crystal  space group  case  method  remark  result
GaAlAs2  #156  -2.4% biaxial strain in the (0001) plane  GW (G0W0 from PBE)  -  calculated Eg (direct) 1.756 eV
WMoSi4  #123  -1% uniaxial strain along [110]  PBEsol  -  near-Fermi-level density of states (DOS, window half-width ≈ 0.2 eV) 0.087 states/eV per atom; strain energy 2.029 meV atom⁻¹; σ_uniaxial (tensile > 0) -4.829 GPa
Nb3AlC2  #194  -2% biaxial strain in the (0001) plane  r2SCAN  -  atomic volume 13.1 A^3/atom
Al6P2As3Sb  #8  -  PET-OMAD-S (machine-learned potential)  -  G_VRH 36.11 GPa; E_VRH 92.07 GPa; ν_VRH 0.275; HV (empirical estimate) 5.452 GPa; longitudinal sound velocity vl (polycrystalline) 5.812 km/s; transverse acoustic velocity vT in polycrystalline form 3.238 km/s
TiS2  #164  +3% biaxial strain in the (0001) plane, other dimensions held  PBE+D3(BJ)  -  strain energy 15.01 meV atom⁻¹; average in-plane stress (tensile positive) 4.802 GPa
LiFe2Tl  P63/mmc  -  PBEsol  -  ρ 9.001 g cm⁻³; ⟨dNN⟩ 2.544 Å; lattice parameter along the a axis 4.216 Å; length of lattice vector c 7.741 Å; mean bond length between the Fe site and its 11 nearest neighbours 2.661 Å
HfZr3O8  #12  -  PBEsol  doubtful  orientationally averaged effective hole mass (harmonic average) 0.700 m_e
Tl2Te5  #87  -  revPBE  doubtful: the gap is so narrow that the bands may be inverted  orientationally averaged effective hole mass (harmonic average) 0.265 m_e
NbTi2Al6  #21  on the lattice of NbW2Al6  r2SCAN  -  near-Fermi-level density of states (DOS, window half-width ≈ 0.2 eV) 0.987 states/eV per atom
Cr7HgO12  #148  -  PBE+U  -  lattice parameter along the a axis 10.37 Å; length of lattice vector c 6.678 Å
NaCdHBr2  #47  -  PBEsol+D3(BJ)  -  electron band mass 0.35 m_e
Hf5CN4  #139  -  PBE  -  atomic volume 11.8 A^3/atom
CoCdO3  #62  -  LAK  -  near-Fermi-level density of states (DOS, window half-width ≈ 0.4 eV) 0.413 states/eV per atom; maximum local spin moment 2.373 μB
AgCu3Au2Sn2  #38  -  MACE-MPA-0 (machine-learned potential)  -  atomic volume 17.3 A^3/atom
ZrTi3O8  #21  -  GFN1-xTB (tight binding)  doubtful  electron band mass 1.25 m_e
SnPt3SSe7  #156  -  PBE+D3(BJ)  -  formation energy from the elements -0.39 eV atom⁻¹